{"formula": "bare, unpassivated (100) TiN", "case": "surface Ti atom (bonded to 5 N, and to O of the adsorbate; 0.2 Å above the adsorbate-free surface's top heavy atom) beside the adsorbed product of the step H2O → OH* + H* (H2O dissociates at a bond to H), coverage 0.86 × 10¹⁴ cm⁻²", "xc": "r2SCAN ΔSCF on r2SCAN+rVV10 geometries", "remark": "its lab check passed, but had no case like this; its calibration, in a metal, may not carry over; the product may have lower forms", "Ti 2p3/2 binding energy (referenced to the Fermi level, calibrated to one measured line) [eV]": 455.60}
{"formula": "Pb2ZrTiO6", "sg": "R3m", "case": "Co on Ti's site, with the pure elements as reservoirs", "xc": "r2SCAN with HSE06 band edges", "remark": "not checked against measurements", "E_form (EF at midgap) [eV]": 6.75, "stable charge state q at midgap EF [e]": -1}
{"formula": "(2×1) reconstruction of clean Si(001)", "case": "band of the Ge-H stretch of GeH3 bonded to Si (the lower in wavenumber of 2 such; one mode per cell) at the reacting site after the step GeH4(g) → GeH3* + H* (at the two atoms of one dimer (bare Si and bare Sn)), 2.4 nm² supercell", "xc": "rev-vdW-DF2", "remark": "the product may have lower forms", "mean bond length ⟨r⟩ of the stretching bonds [angstrom]": 1.545}
{"formula": "non-crystalline Ga-Zn oxide of metal composition Ga:Zn = 1:1", "case": "O atom (neighbours Ga at 1.89 Å (which has 4 O), Ga at 1.97 Å (4 O), Zn at 1.97 Å (4 O), Zn at 2.29 Å (4 O); 2.53 Å from the defect) at an O vacancy holding one H (charge +1; as H on metal; the missing O was bonded to 1 Ga and 3 Zn; nearest metals Zn at 1.7 Å, Zn at 2.0 Å, Ga at 2.1 Å, Zn at 2.9 Å and Ga at 3.4 Å)", "xc": "LAK on r2SCAN geometries", "remark": "such values missed their lab check; a learned potential made the glass; the sign means little, as η is near 1", "NQCC C_Q for ¹⁷O [MHz]": -2.14, "asymmetry parameter η of the electric field gradient tensor": 0.97}
{"formula": "Ag(111) (clean surface)", "case": "ordered monolayer of the sulfonic acid C18H38O3S (R-SO3H → RSO3* + ½ H2, R = octadecyl), 2-molecule cell, 3.97 molecules/nm²", "xc": "BEEF-vdW on rev-vdW-DF2 geometries", "remark": "not checked against measurements", "SAM formation energy per molecule vs the unfunctionalized surface and gas-phase precursor (negative if exothermic) [eV]": -1.54, "WF of the uncoated surface [eV]": 4.67}
{"formula": "tetragonal GeO2", "case": "mercury-for-germanium substitution, charge -1, spin 1/2, about D2h symmetry, nucleus: Ge with 6 O at 1.86 to 1.91 Å, 5.77 Å from the atom with the most spin, mean of 2 alike", "xc": "PBEsol on HSE06 geometries", "N↑ − N↓ in the atom's Voronoi cell [electrons]": 0.000}
{"formula": "aqueous cleavage of the Si-N bond of Si(SiH3)3-NHSiH3 (a cluster model of silicon-rich nitride) by F⁻", "case": "extra explicit waters: 3, etchant: 1 M, mechanism: associative", "xc": "r2SCAN-D4/SMD//B3LYP-D4", "remark": "this method missed its lab check; the change with temperature is unreliable; the vibrations don't confirm a saddle; ωB97M-V's Si-N barriers are far below those from measured etch rates", "lg(k/s⁻¹) per bond from Eyring theory at 80 °C and c(etchant) = 1 mol/L": 0.4}
{"formula": "Ni2Si", "sg": "Pnma", "case": "neutral Ni vacancy, rich limits set by the pure elements or spontaneous vacancies, ignoring other compounds", "xc": "optB86b-vdW on r2SCAN geometries", "remark": "not checked against measurements", "formation energy under Ni-rich conditions [eV]": 1.16, "formation energy under Si-rich conditions [eV]": 0.36}
{"formula": "reaction Ru(Me-amd)2(CO)2* + O* → Ru(Me-amd)(CO)2* + CH3NC(CH3)(O)NCH3* on Ru(0001) precovered with 7.5 O per nm²", "case": "1.59 nm² cell, Me-amd: N,N'-dimethylacetamidinate", "xc": "harmonic transition-state theory on rev-vdW-DF2", "remark": "this method missed its lab check on clean surfaces' barriers; the barrier may be far too high, as the path may not begin at the reactant's lowest pose; the barrier may be too low, as DFT didn't follow the whole path; a lower path may have been missed; only an estimate, as no saddle converged; may be too fast, as any rise to the separated fragments isn't counted", "log10 of the forward rate constant in s⁻¹ at 200 °C, per site at unit coverages": -26.8, "log10 of the forward rate constant in s⁻¹ at 300 °C, per site at unit coverages": -19.1, "log10 of the forward rate constant in s⁻¹ at 400 °C, per site at unit coverages": -13.7}
{"formula": "amorphous Ta50Si20N30 with one added Ta atom", "case": "largest-void insertion with ionic relaxation, mean of the per-site values", "xc": "r2SCAN", "remark": "not checked against measurements; a learned potential made the glass; an estimate, as the glass settled further at some sites", "solution energy relative to bulk Ta [eV]": 0.15}
{"formula": "H in a subsurface interstice of ferromagnetic Co(0001)", "case": "H adlayer at 14.7 at./nm² (7 at./cell), most weakly held atom buried at its energetically preferred site 2.15–4.3 Å down, rest of the layer still on the surface", "xc": "rev-vdW-DF2", "largest atomic displacement in the host lattice caused by all the cell's hydrogen atoms together [angstrom]": 0.08, "lattice distortion energy of the host per cell, induced by all H atoms together [eV]": 0.10}
{"formula": "zinc-blende InP", "sg": "F-43m", "case": "carbon-for-phosphorus substitution adjacent to a carbon-for-phosphorus substitution, charge +2, Cs symmetry, local vibrational mode: the 2nd highest of 5, in a phonon gap", "xc": "RPBE at r2SCAN's lattice", "remark": "its lab check passed, but had no case like this", "harmonic vibrational frequency (64-site supercell, single k-point) [1/cm]": 257}
{"formula": "monoclinic ZrO2", "sg": "P21/c", "case": "arsenic-for-oxygen substitution, O site surrounded by 4 Zr atoms averaging 2.21 Å away, m_tot(q = +5) = 0 μB, m_tot(q = +4) = 1 μB, q = +5 not in its ground-state configuration", "xc": "r2SCAN + one-dimensional multiphonon theory with HSE06 coupling", "remark": "it has rearranged away from the named sites; one charge is never the lowest (negative U); an unsure charge correction; the carrier changes its orbital on the way; the host also self-traps holes; the repulsion is overstated; such values missed their lab check badly, and real capture can be far faster", "direct multiphonon hole capture cross-section at 300 K, charge state +4 [cm²]": 1.8e-23}
{"formula": "gas-phase reaction e + AsCl2(NiPr2) → AsCl(NiPr2) + Cl⁺ + 2e", "xc": "PBE0-D3(BJ)//ωB97X-D3(BJ)", "remark": "not checked against measurements", "thermochemical onset at 0 K [eV]": 16.29}
{"formula": "diamond-cubic Ge", "sg": "Fd-3m", "case": "N on Ge's site next to Si on Ge's site, at the measured lattice, charge 0, spin 1/2, about Cs symmetry, nucleus: Ge with 4 Ge at 2.45 Å, 6.17 Å from the atom with the most spin, mean of 2 alike", "xc": "PBEsol on HSE06 geometries", "N↑ − N↓ in the atom's Voronoi cell [electrons]": 0.017}
{"formula": "gas-phase dissociative electron attachment e⁻ + Si(OMe)3(acac) → Si(OMe)3 + acac⁻", "case": "acac: acetylacetonato", "xc": "B2GP-PLYP-D3(BJ)//ωB97X-D3(BJ)", "remark": "not checked against measurements", "thermochemical onset at 0 K [eV]": 1.63}
{"formula": "Zn2SnO4 (P4122) doped with 3.1×10^21 cm^-3 Hf on Zn sites (12.5% substitution)", "case": "periodic supercell, dopant charge state q = 0, site next to 6 O, undoped r2SCAN cell parameters, site point group 1, SOC not included", "xc": "HSE06 on r2SCAN geometries", "remark": "not checked against measurements", "calculated Eg (undoped host) [eV]": 3.228}
{"formula": "W/o-HfO2/W stack in short circuit ((001)-oriented Pca2_1 film, (110)-oriented metal)", "case": "8 cation planes thick, bcc W strained to fit the film, abrupt single-domain model, polarization counted from cubic fluorite, with 1/2 O removed for each outermost cation at its top interface, polarized away from the top interface, at the interface that the polarization points toward", "xc": "r2SCAN+rVV10", "remark": "not checked against measurements", "N_contacts/A for O(film)–W(electrode) [per nm²]": 8.9, "minimum d(O–W) across the interface (film O, electrode W) [angstrom]": 2.02, "average contact length d_avg from oxygen in the film to tungsten in the electrode [angstrom]": 2.11, "N_contacts/A for Hf(film)–W(electrode) [per nm²]": 30.6, "minimum d(Hf–W) across the interface (film Hf, electrode W) [angstrom]": 2.81, "average contact length d_avg from hafnium in the film to tungsten in the electrode [angstrom]": 3.27}
{"formula": "alpha-MoO3", "sg": "Pnma", "case": "aluminum interstitial defect", "xc": "HSE06", "remark": "a lower state may be missing; a charge may not be stable; the host's gap is unsure; this method missed its lab check", "(2+/+) defect level above the top of the valence band [eV]": 2.45, "(2+/+) defect level below the bottom of the conduction band [eV]": 1.06, "(+/0) defect level above the top of the valence band [eV]": 2.66, "(+/0) defect level below the bottom of the conduction band [eV]": 0.86}
{"formula": "gas-phase reaction Si(OCH3)4 + N2H4 → Si(NHNH2)(OCH3)3 + CH3OH", "xc": "transition-state theory with Eckart tunneling on ωB97M-V//ωB97X-D3(BJ)", "remark": "this method missed its lab check on rates", "log10 P_rxn (per collision, T = 100 °C, high-pressure limit)": -20.9, "log10 P_rxn (per collision, T = 200 °C, high-pressure limit)": -17.7, "log10 P_rxn (per collision, T = 300 °C, high-pressure limit)": -15.6, "log10 P_rxn (per collision, T = 400 °C, high-pressure limit)": -14.0}
{"formula": "ordered Hf0.5Zr0.5O2", "sg": "Pc", "case": "aluminum-for-hafnium substitution adjacent to an aluminum-for-zirconium substitution, polar orthorhombic phase, Hf and Zr in alternate (001) planes, charge -1, spin 1/2, about C1 symmetry, nucleus: O with 1 Al at 1.99 Å, 1 Zr at 2.40 Å and 1 Hf at 2.42 Å, with the most spin", "xc": "HSE06", "remark": "this charge is never the stable one", "¹⁷O Fermi contact term [MHz]": -50.0, "¹⁷O dipolar hyperfine coupling T (A∥ = a_iso + 2T) [MHz]": -125, "¹⁷O CQ [MHz]": -13.6, "ηQ": 0.24, "N↑ − N↓ in the atom's Voronoi cell [electrons]": 0.835, "l = 0 projected spin population in the atom's PAW sphere [electrons]": 0.012}
{"formula": "gas-phase reaction TaCl4F + HF → TaCl3F2 + HCl", "xc": "CCSD(T)//ωB97X-D3(BJ)", "remark": "the same calculation in ωB97M-V missed its lab check on activation energies; its basis overbinds saddles with such heavy atoms, so the barrier is probably too low", "H(TS) − H(separated reactants) at 298 K on the singlet (S = 0) surface [kJ/mol]": -4.9}
{"formula": "a shorted capacitor of wurtzite Zn0.67Mg0.33O (0001) between Ir-ended IrAl(001) electrodes", "case": "8 cation planes thick, ordered alloy with zigzag chains of the rarer cation, CsCl-type IrAl strained to fit the film, abrupt single-domain model", "xc": "LDA on r2SCAN+rVV10 geometries", "remark": "the same calculation in r2SCAN+rVV10 missed its lab check; the electrode is strained by up to 6.2%; a band edge is near the Fermi level in r2SCAN+rVV10, so carriers may spill into the film; includes any change in the interface's bonding", "Φn(P away from electrode) − Φn(P toward electrode) [eV]": -0.73}
{"formula": "non-crystalline Ga-Zn oxide of metal composition Ga:Zn = 1:2", "case": "O atom (bonded to 1 Ga and 3 Zn; 3.36 Å from the defect) at interstitial H (charge -1; as a hydroxyl; nearest metals Ga at 2.5 Å, Zn at 2.6 Å, Zn at 2.7 Å, Zn at 2.8 Å and Ga at 2.8 Å)", "xc": "r2SCAN", "remark": "not checked against measurements; a learned potential made the glass; metals trap two of the electrons, and in HSE06 such forms are almost never as stable as charge +1; without the cell's charged background, about 0.2 eV higher per unit of positive charge; with the core hole its sign may differ", "initial-state O 1s binding energy relative to the average for oxygen in the defect-free film [eV]": 0.22, "initial-state O 1s core-level shift (CLS) from the same atom's binding energy in the pristine structure [eV]": 0.04}